Simulation summary

Zinc on the nickel site (4-fold site) in Sr2PtNi3Ge4 (space group C222) (1 of 9 replaced) was studied in AM05, where its DOS within ~0.4 eV of E_F equals 0.540 states/eV per atom.
La4Ru4AlGa (space group C2) was studied in PBEsol, where its DOS within ~0.4 eV of E_F equals 0.635 states/eV per atom, its G_VRH equals 22.92 GPa, its E_Hill equals 63.69 GPa, its Γ-point frequency of the computational cell's topmost phonon branch equals 330.9 cm-1, its energy relative to the composition-weighted average of La2Ru2Al and La2Ru2Ga in their C2/c forms equals 0.320 meV/atom and its VRH Poisson's ratio equals 0.390.
Within AM05, sulfur on the selenium site (next to 3 Bi) in Sn2Bi3InSe8 (space group C2/m) (x_S = 12.5%) is found to have a calculated largest eigenvalue gap in the neighborhood of the Fermi level of 0.365 eV and a calculated energy gap between occupied and unoccupied states of 0.365 eV.
Within r2SCAN+rVV10, Ge substituting for Al (site 3 of 3) in In4GaAl3Sb8 (space group Cm) (16.7% Ge) is found to have a calculated largest eigenvalue gap in the neighborhood of the Fermi level of 0.249 eV and a calculated energy gap between occupied and unoccupied states of 0.000 eV.
Within LDA, the (11-20) surface of NiCu3 (space group P-6m2) (6.2 Å film) is found to have a DOS within ~0.2 eV of E_F of 0.692 states/eV per atom, a spin polarization near E_F of -19.33 % and a largest atomic spin magnetic moment of 0.263 Bohr magnetons.
Nb4SbSe8 (space group F-43m) was studied in r²SCAN, where its calculated band gap equals 0.00 eV.
Within r²SCAN, hafnium on the yttrium site in Y2Au3Ga4Al (space group C222) (1 of 6 replaced) is found to have an a-axis length of 5.726 Å, a unit-cell edge length b of 5.758 Å, a lattice constant c of 11.47 Å, an average of the 16 shortest interatomic distances from the doping site of 3.316 Å and a ΔV/V (per-atom volumes) of -1.600 %.
Within PBEsol, the (110) surface of AuSn4 (space group I41/a) (6.6 Å film) is found to have a DOS within ~0.2 eV of E_F of 0.434 states/eV per atom.
A neutral O vacancy (next to 2 Ni and 1 Te) in NiTeO4 (space group P-1) (36-atom cell, from the pure elements) was studied in PBEsol (remark: doubtful: it relaxed to a cell whose proportions differ from the given one's by over 8%), where its defect formation enthalpy ΔH_f equals 1.36 eV.
A neutral vacancy on the palladium sublattice (next to 8 Pd and 4 Ti) in Ti2Pd5 (space group P-1) (28 atoms/cell) was studied in PBEsol, where its DOS within ~0.4 eV of E_F equals 0.746 states/eV per atom.
Experiment gives AgF (Fm-3m) a formation enthalpy of -48.5 kcal/mol (NaCl type, 298 K). Within PBEsol, B1 silver fluoride is found to have a formation enthalpy of -0.82 eV atom⁻¹.
Within r²SCAN, a neutral vacancy on the gold sublattice (next to 8 Au and 4 V) in VAu6Ag (space group P4/mmm) (32 atoms/cell) is found to have a DOS within ~0.4 eV of E_F of 0.572 states/eV per atom, a net spin magnetic moment per cell of 0.000 Bohr magnetons and a largest atomic spin magnetic moment of 2.698 Bohr magnetons.